First-principles data

Within HSE06, H interstitial in amorphous In-Ge-O (In:Ge = 5:1) (1-In environment, 3-site mean) (remark: a learned potential made the glass; probably too shallow; leaves out levels buried in the valence band) is found to have a filled Kohn-Sham level of H relative to the conduction band minimum (charge -1) of -1.78 eV.

Within HSE06, H interstitial in amorphous In-Si-O (In:Si = 5:1) (averaged across sites) (remark: a learned potential made the glass; probably too shallow; leaves out levels buried in the valence band, so may be too shallow) is found to have a filled Kohn-Sham level of H relative to the conduction band minimum (charge -1) of -1.99 eV.